Calculated properties

orthorhombic Sc₃RuGa₂AlGe₂ (Amm2) by r2SCAN (remark: metallic, and in good metals electrons carry most of the heat) => bulk/shear modulus ratio 1.51, longitudinal acoustic velocity 5.97 km s⁻¹, shear-wave speed c_s 3.54 km s⁻¹, mean sound speed 3.92 km s⁻¹, Debye temperature θ_D 450 K, κ_ph,min 1.1 W/m·K
orthorhombic HgBeTe₂ (Pna2₁) by r²SCAN+rVV10 => bulk/shear modulus ratio 2.10, longitudinal acoustic velocity 3.47 km s⁻¹, shear-wave speed c_s 1.87 km s⁻¹, mean sound speed 2.09 km s⁻¹, Debye temperature θ_D 206 K, κ_ph,min 0.44 W/m·K
Ag2P2O5F2 (C2/c) by r²SCAN+rVV10 => bulk/shear modulus ratio 3.58, longitudinal acoustic velocity 3.50 km s⁻¹, shear-wave speed c_s 1.58 km s⁻¹, mean sound speed 1.78 km s⁻¹, Debye temperature θ_D 225 K, κ_ph,min 0.67 W/m·K
orthorhombic BaAu₂P₄ (Fddd) by r2SCAN => bulk/shear modulus ratio 2.91, longitudinal acoustic velocity 3.17 km s⁻¹, shear-wave speed c_s 1.54 km s⁻¹, mean sound speed 1.73 km s⁻¹, Debye temperature θ_D 180 K, κ_ph,min 0.43 W/m·K
ZrCo4Si2 (P42/mnm) by r2SCAN (remark: metallic, and in good metals electrons carry most of the heat) => bulk/shear modulus ratio 2.59, longitudinal acoustic velocity 6.14 km s⁻¹, shear-wave speed c_s 3.10 km s⁻¹, mean sound speed 3.48 km s⁻¹, Debye temperature θ_D 444 K, κ_ph,min 1.3 W/m·K
cubic GdNi₂ (Fd-3m) by r2SCAN (remark: metallic, and in good metals electrons carry most of the heat) => bulk/shear modulus ratio 2.57, longitudinal acoustic velocity 4.36 km s⁻¹, shear-wave speed c_s 2.21 km s⁻¹, mean sound speed 2.47 km s⁻¹, Debye temperature θ_D 297 K, κ_ph,min 0.79 W/m·K [lab value: Debye temperature = 245 K (MgCu2 type, calorimetric, Debye fit above the Curie point, corrected for 5 at.% oxide, heat capacity fit)]
tetragonal CeCoIn₅ (P4/mmm) by r2SCAN (remark: metallic, and in good metals electrons carry most of the heat) => bulk/shear modulus ratio 1.61, longitudinal acoustic velocity 3.87 km s⁻¹, shear-wave speed c_s 2.26 km s⁻¹, mean sound speed 2.50 km s⁻¹, Debye temperature θ_D 262 K, κ_ph,min 0.58 W/m·K [lab value: Debye temperature = 161 K]
tetragonal MnAlSi (I4mm) by r2SCAN => bulk/shear modulus ratio 1.23, longitudinal acoustic velocity 8.76 km s⁻¹, shear-wave speed c_s 5.48 km s⁻¹, mean sound speed 6.03 km s⁻¹, Debye temperature θ_D 787 K, κ_ph,min 2.1 W/m·K
Mg2Ir3Si (R-3m) by r2SCAN (remark: metallic, and in good metals electrons carry most of the heat) => bulk/shear modulus ratio 2.41, longitudinal acoustic velocity 5.06 km s⁻¹, shear-wave speed c_s 2.62 km s⁻¹, mean sound speed 2.93 km s⁻¹, Debye temperature θ_D 350 K, κ_ph,min 0.92 W/m·K
tetragonal Ca₂Pt₃AuZn₄ (P-4m2) by r2SCAN (remark: metallic, and in good metals electrons carry most of the heat) => bulk/shear modulus ratio 4.03, longitudinal acoustic velocity 3.71 km s⁻¹, shear-wave speed c_s 1.60 km s⁻¹, mean sound speed 1.81 km s⁻¹, Debye temperature θ_D 204 K, κ_ph,min 0.55 W/m·K
FeIr2Ge4 (C2/m) by r2SCAN (remark: metallic, and in good metals electrons carry most of the heat) => bulk/shear modulus ratio 1.87, longitudinal acoustic velocity 4.17 km s⁻¹, shear-wave speed c_s 2.33 km s⁻¹, mean sound speed 2.60 km s⁻¹, Debye temperature θ_D 301 K, κ_ph,min 0.74 W/m·K
orthorhombic Sc₃Zn₂Al (Cmmm) by r2SCAN (remark: metallic, and in good metals electrons carry most of the heat) => bulk/shear modulus ratio 1.85, longitudinal acoustic velocity 5.70 km s⁻¹, shear-wave speed c_s 3.19 km s⁻¹, mean sound speed 3.55 km s⁻¹, Debye temperature θ_D 398 K, κ_ph,min 0.95 W/m·K